Simulation summary

out-of-plane pair of neighboring N_S substitutions in unsupported monolayer 2H-WS2 / DFT-HSE06 / q at EF = E_VBM + Eg/2: 0.00 e / stable charge state, max.: 0.00 e / lower limit of the stable charge-state range: -2 e
an adatom of H on free-standing monolayer 2H-MoS2 / dielectric-dependent range-separated hybrid r²SCAN / q at EF = E_VBM + Eg/2: 1 e / stable charge state, max.: 1 e / lower limit of the stable charge-state range: -1 e